DFT results

compound & system & theory & shortest O-H···N hydrogen bond length, from surface H to acceptor N [Å] & largest N-H bond length change upon adsorption [Å] & largest-magnitude change in N-N bond length on adsorption (signed) [Å] \\
\hline
N2H4 adsorbed on α-quartz SiO2(0001) with 9.7 geminal silanols per nm² & coverage 0.70 per nm², intact & r2SCAN+rVV10 & 1.60 & 0.006 & 0.001 \\